Computed values

Formula	Symmetry	Case	Functional	Average DOS within approximately ±0.4 eV of the Fermi level [states/eV per atom]
Cu3Sn	P63/mmc, #194	gold-for-tin substitution, 16.7% Au	r2SCAN	0.280